Simulation summary

Ga3Al2P3S3 [Pmm2], Al vacancy; r2SCAN with HSE06 band edges; zero phonon line (hole capture at charge -2) 1.61 eV; relaxation energy (hole capture at charge -2) 1.09 eV; mean phonon energy (hole capture at charge -2) 10 meV; lower bound on the Huang Rhys factor (hole capture at charge -2) 112.5; classical barrier to nonradiative capture (hole capture at charge -2) 0.06 eV
KAg5S3 [P-62c], S vacancy, site 6h at 0.09 0.87 0.25; r2SCAN with HSE06 band edges (remark: further charges may be stable); zero phonon line (electron capture at charge +1) 0.86 eV; relaxation energy (electron capture at charge +1) 0.27 eV; mean phonon energy (electron capture at charge +1) 17 meV; lower bound on the Huang Rhys factor (electron capture at charge +1) 16.0; classical barrier to nonradiative capture (electron capture at charge +1) 0.32 eV; emission peak if radiative (electron capture at charge +1) 0.59 eV